Simulation summary

GGA-PBEsol predicts that Mo2WTaAs4 in No. 25 (remark: doubtful: it includes the strain energy of another functional's geometry) has a formation energy from the elements of -0.26 eV atom⁻¹.